Calculated properties

alpha-PbO2-type germanium dioxide
functional: LDA (VWN)
calculated band gap: 2.03 eV
experimental value: GeO2 (rutile, P42/mnm): band gap = 4.68 eV

Ti4MoAl [P4/mmm], in the V4MoAl lattice
functional: HISS
calculated band gap: 0.00 eV

Sn2GeSi [Pmm2], -0.75% strain applied along the [010] axis
functional: hybrid DFT (HSE06)
calculated band gap: 0.00 eV

KNaLiVTe4 [I-4]
functional: hybrid DFT (HSE06)
calculated band gap: 1.30 eV